Within HSE, the As-B pair (As_Ga–B_Ga) in GaAs (charge +1, spin 1/2, about Cs symmetry, nucleus: As with 1 B at 2.13 Å, 2 Ga at 2.51 Å and 1 As at 2.65 Å, with the most spin) (remark: the isotropic part lacks core polarization; in a test radical the isotropic part was over 25% off the all-electron value) is found to have a smallest-magnitude principal value of the ⁷⁵As hyperfine tensor of 213 MHz, a ⁷⁵As principal hyperfine coupling constant of intermediate magnitude of 220 MHz and a ⁷⁵As hyperfine principal component A_zz (largest in magnitude) of 500 MHz.